Computed values

At the PET-OMat-S (machine-learned potential) level, MgS in F-43m shows a longitudinal wave speed c_L in a polycrystal of 6.340 km s⁻¹, a v_t (polycrystal) of 3.111 km s⁻¹ and an elastic Debye temperature θ_D of 365.2 K.

According to DFT-LDA, W₂TaN₃ in P-6m2, #187 has a N(E) within ~0.2 eV of E_F of 0.405 states/eV per atom.

At the PET-OMat-S (machine-learned potential) level, BiSn₆As₃ in R-3m, #166 shows a formation enthalpy of 0.16 eV atom⁻¹.

According to B3LYP, ordered Cd₀.₅Zn₀.₅O in R3m, #160 (uniaxial strain ∥ [0001]: +1%) has a calculated minimum direct band gap of 1.683 eV.